Computed values

ordered ZnS₀.₈Te₀.₂ (I-4m2) by GGA-PBEsol → effective mass of electrons 0.15 m0